Simulation summary

| Formula | Symmetry | Theory | Atomic volume [Å3/atom] |
|---|---|---|---|
| Zr2Sb | I4/mmm | optPBE-vdW | 23.0 |